Calculated properties

PBEsol on rescaled r2SCAN geometries run on MoP (P-6m2), free-standing 0.8 nm thick (0001) film, 5 atomic layers, both faces Mo-terminated, with 5.5 H atoms/nm² adsorbed in an ordered layer on the top face, 300 K, current along [11-20] (remark: not checked against measurements; functionals differ widely on its moments) finished: ballistic conductance per unit width at E − E_F = -0.2 eV = 7.49 G₀/nm, ballistic conductance per unit width at E − E_F = -0.1 eV = 8.26 G₀/nm, ballistic conductance per unit width at E − E_F = +0.1 eV = 6.12 G₀/nm, ballistic conductance per unit width at E − E_F = +0.2 eV = 5.25 G₀/nm
r²SCAN run on monoclinic ZrO2 (P21/c), Sb on Zr's site, charge -1 finished: ⟨q_Bader⟩ over 2 Zr atoms at 3.5 Å from the defect centre = 2.66 e, ⟨q_Bader⟩ over 2 Zr atoms at 3.6 Å from the defect centre = 2.66 e, QTAIM charge of a single O atom 3.6 Å away from the defect centre = -1.31 e, QTAIM charge of a single O atom 3.7 Å away from the defect centre = -1.31 e, QTAIM charge of a single Zr atom 3.7 Å away from the defect centre = 2.65 e, ⟨q_Bader⟩ over 2 Zr atoms at 4.1 Å from the defect centre = 2.66 e
r2SCAN ΔSCF run on elemental silicon-I, substitutional N impurity adjacent to a substitutional Ge impurity, charge -1, atom: N with 3 Si at 1.83 Å, part of the defect (remark: such values missed their lab check; one k-point can split like atoms by about 0.3 eV) finished: ΔE_B(N 1s) relative to N_Si (q = -1) = 0.00 eV, initial-state term of ΔE_B(N 1s) (reference: N on the Si site, defect charge -1) = 0.00 eV, final-state relaxation contribution to the N 1s BE shift (reference: N on the Si sublattice at charge -1) = 0.00 eV
rev-vdW-DF2 run on Mo(321): cyclo[CH2CH2CH2CHCH]* → cyclo[CH2CH2CHCHCH]* + H* (remark: this method missed its lab check) finished: forward barrier E_a,fwd, referenced to the adsorbed reactant = 0.24 eV, E_TS relative to the gas-phase reactant = -1.65 eV
optB88-vdW//rev-vdW-DF2 run on surface reaction TiF4* + AlCl3* → AlCl3F* + TiF3* on the Al-terminated γ-TiAl(110) surface (remark: the same calculation in rev-vdW-DF2 missed its lab check) finished: energy barrier measured from the isolated adsorbed reactants = 0.87 eV
r2SCAN+rVV10 run on surface obtained by adsorbing 3.4 HBr per nm² on the bare (111) face of bixbyite-structured In2O3, 1.78 nm² cell (remark: from a provisional projection) finished: average O-In back-bond ICOHP before surface modification (bonds that stay intact, surface O that receives 1 added H) = -4.17 eV, final-state average ICOHP of the unbroken back bonds to In of surface O atoms having 1 added H neighbors = -2.80 eV
LDA run on anatase TiO2 with 1 In for Ti and 1 Sb for Ti in 8 formula units, lowest arrangement found, stress-free, space group P1, the ideal anatase cell's axes a ≤ b (remark: the same calculation in r2SCAN+rVV10 missed its lab check; the cell is polar, so this may be a frozen ferroelectric's response) finished: soft TO mode frequency for E ∥ a = 43 1/cm, b-axis soft-mode frequency = 50 1/cm, c-axis soft-mode frequency = 292 1/cm, soft-mode fraction of the ionic dielectric constant along a = 0.62, Δε_soft/ε_ion along b = 0.19, proportion of the ionic dielectric response along c arising from the soft phonon = 0.15
RPBE run on C54 titanium disilicide (Fddd), S substituting for Ti (remark: not checked against measurements) finished: minimum principal component of the elastic dipole tensor (positive = expansive) = 5.3 eV, middle principal value of the elastic dipole tensor P_ij (positive = expands the crystal) = 8.6 eV, largest eigenvalue of the defect force-dipole tensor (positive when the defect expands the lattice) = 8.8 eV